Calculated properties

At the r2SCAN-L level, BaLiSeF (space group P4/nmm) shows a hole mass (harmonic mean over directions) of 0.979 m_e.

At the SOGGA11 level, C4H2N10O7 (space group Pc) (at 1.5 GPa) (remark: doubtful) shows a hole mass (harmonic mean over directions) of 3.632 m_e.

According to r2SCAN+D3(BJ), HfZr2PtS8 (space group P2/m) has a hole mass (harmonic mean over directions) of 0.865 m_e.

According to GFN1-xTB (tight binding), h-boron nitride (remark: doubtful) has a hole mass (harmonic mean over directions) of 1.250 m_e.